Calculated properties

With HSE06, we obtain for a slab model of the (0001) surface of TaCo2Ni (thickness t ≈ 12 Å (ordered-cell indices), Ir substitution at the outermost Co sites) a theoretical band gap of 0.00 eV.
Calculations on a (10-11) slab of hcp Ni (3.7 Å thick) with r²SCAN yield a magnetic moment of 0.82 μB/atom.
With WC, we obtain for a slab model of the (010) surface of Cu2SiS3 (~11 Å thick, indexed on the ordered crystal's axes) an ionization potential of 4.63 eV.
With PBEsol, we obtain for a (110) film of Zr3Fe2Rh (about 9 Å thick ({110} on the underlying cubic axes), with Ni for the outermost Fe) a magnetic moment of 0.07 μB/atom.
With r²SCAN, we obtain for Pd5AgSn3 [P63/mcm, #193] a density of states within about 0.4 eV of the Fermi level of 0.330 states/eV per atom.
With HSE06, we obtain for a neutral Al-on-P antisite defect (Al_P) (site 3 of 4) in Ga3AlN2P2 [P1, #1] (32-atom supercell, referenced to the pure elements) (remark: doubtful) a formation energy of 2.87 eV.
With r2SCAN+rVV10, we obtain for a 2D slab of PtSSe [P-3m1, #164] (N = 3 layers) (remark: doubtful) an electron affinity of 4.48 eV.
Calculations on a (010) slab of TiCoAs [Pnma, #62] (5.5 Å thick) with r2SCAN+rVV10 yield a work function of 4.41 eV.
Calculations on a (110) slab of K2PuCl6 [C2/m, #12] (17.6 Å thick) with LDA+U (remark: doubtful: it includes the strain energy of another functional's geometry) yield a surface energy of 0.06 J/m2.
With HSE06, we obtain for a slab model of the (110) surface of Mg3PdZn (thickness t ≈ 9 Å (ordered-cell indices), In substitution at the outermost Mg sites) a density of states within about 0.2 eV of the Fermi level of 0.303 states/eV per atom.
Calculations on a (010) slab of Sr2SiO4 [Fddd, #70] (7.6 Å thick) with vdW-DF-cx yield an ionization potential of 4.57 eV.
With r²SCAN, we obtain for a (010) slab of Ti2RuCoSi2 [Pmn21, #31] (12.2 Å thick) a mean distance to the nearest neighbour of 2.420 Å, a distance between the film's outermost nuclei of 12.02 Å and a shortest distance between two atoms of 2.301 Å.
Calculations on Co3Ga [Fm-3m, #225] with r²SCAN yield a density of states within about 0.4 eV of the Fermi level of 0.885 states/eV per atom, a spin polarisation near the Fermi level of -65.23 % and a largest spin moment on one atom of 2.047 μB.
With PBEsol, we obtain for a (100) slab of MgAg3ZnGa [P21/m, #11] (7.4 Å thick) (remark: doubtful) a density of states within about 0.2 eV of the Fermi level of 0.392 states/eV per atom.
With vdW-DF-cx+SOC, we obtain for a (11-20) slab of CsCeS2 [R-3m, #166] (4.2 Å thick) an electron affinity of 2.43 eV.
With rSCAN, we obtain for a Bi dopant on a Mn site (Bi_Mn) in FrMnCl3 [P63/mmc, #194] (on 1 of 6 sublattice sites) (remark: doubtful: it includes the strain energy of another functional's geometry) a substitution energy of 3.47 eV.